## a 4-atom Ta cluster on β-Si3N4(10-10) with 4.5 NH2 and 4.5 NH per nm², lowest form found, unreacted with the surface
r2SCAN+rVV10 results
remark: this method missed its lab check; may include a change of the surface itself; rests on an intact structure that is metastable against reacting with the surface
energy released per atom when isolated adatoms aggregate into the cluster (positive if exothermic): 2.98 eV
detachment energy of one atom to an isolated adatom: 4.25 eV
formation energy per atom relative to the bulk metal: 3.41 eV
cluster binding energy per atom with respect to atoms in vacuum (> 0 if bound): 4.89 eV
fragmentation energy into adsorbed clusters of 2 and 2 atoms: 5.72 eV

## 4 Fe atoms clustered on an α-cristobalite SiO2(101) surface having 4.9 single surface hydroxyls (one OH per Si) per nm², lowest-energy geometry found, no chemical reaction with the support
HSE06+D3(BJ)//r2SCAN+rVV10 results
remark: the same calculation in r2SCAN+rVV10 missed its lab check; may include a change of the surface itself; rests on an intact structure that is metastable against reacting with the surface
energy released per atom when isolated adatoms aggregate into the cluster (positive if exothermic): 0.82 eV
cluster binding energy per atom with respect to atoms in vacuum (> 0 if bound): 1.40 eV
fragmentation energy into adsorbed clusters of 2 and 2 atoms: 2.36 eV